* LaAgMgFeO6 [No. 7]: r2SCAN+U per-atom electron population of the occupied Fe(3d) states 5.6, occupied Fe 3d band centre relative to the VBM -5.43 eV, per-atom electron population of the occupied O(2p) states 5.0, occupied O 2p band centre relative to the VBM -2.40 eV
* Sc2RuGa [P4/mmm]: r2SCAN per-atom electron population of the occupied Sc(3d) states 1.8, occupied Sc 3d band center relative to the Fermi level -1.91 eV, per-atom electron population of the occupied Ru(4d) states 7.5, occupied Ru 4d band center relative to the Fermi level -1.96 eV, per-atom electron population of the occupied Ga(4s) states 1.2, occupied Ga 4s band center relative to the Fermi level -6.73 eV
* Cs3MgBr6 [No. 36]: r2SCAN+rVV10 per-atom electron population of the occupied Cs(5p) states 6.0, occupied Cs 5p band center relative to the Fermi level -7.79 eV, per-atom electron population of the occupied Br(4p) states 5.6, occupied Br 4p band center relative to the Fermi level -2.11 eV
* PuGeF6 [No. 166]: r2SCAN+U per-atom electron population of the occupied Ge(4p) states 0.7, occupied Ge 4p band centre relative to the VBM -5.40 eV, per-atom electron population of the occupied F(2p) states 5.5, occupied F 2p band centre relative to the VBM -4.16 eV